PET-MAD-S 1.6 (machine-learned potential) predicts that PdAl2 (space group Fm-3m, no. 225) (remark: without LO-TO splitting) has a highest phonon wavenumber at q = 0 (without LO–TO splitting) of 273 cm^-1. DFT-r2SCAN predicts that AsP3 (space group R3, no. 146) has a softest optical mode frequency at q = 0 (negative if unstable) of 190.7 cm^-1, an orientation-averaged phonon thermal conductivity at room temperature of 23.36 W m⁻¹ K⁻¹, a κL (⊥ c, 300 K) of 23.80 W m⁻¹ K⁻¹, a phonon thermal conductivity along the c-axis at room temperature of 22.48 W m⁻¹ K⁻¹ and an average κL at room temperature (isotopically pure) of 23.36 W m⁻¹ K⁻¹. DFT-PBEsol gives Ca2ZrTiO6 (space group C2/m) (on the lattice of Sr2ZrTiO6) an average high-frequency dielectric constant of 5.414 and a mean long-wavelength refractive index of 2.327. r2SCAN+D3(BJ) gives MgI2 (space group R-3m, no. 166) a calculated electronic band gap of 3.86 eV. DFT-r2SCAN predicts that Hf4NbVC6 (space group C2/m, no. 12) has a formation energy of -0.93 eV/atom. DFT (LDA) gives ordered CdS0.25Se0.5Te0.25 (space group R3m, no. 160) (-2% biaxial strain in the (10-10) plane) a ΔE vs. the undeformed cell of 5.252 meV per atom and an average in-plane stress (tensile positive) of -1.502 GPa. rev-vdW-DF2 predicts that Sr2Zn2In2Cd3Ga (space group C2, no. 5) has an average volume per atom of 25.0 Å³/atom. vdW-DF3-opt2 gives ordered Ta0.5Nb1.5Se (space group P4mm, no. 99) a formation energy of -0.54 eV/atom.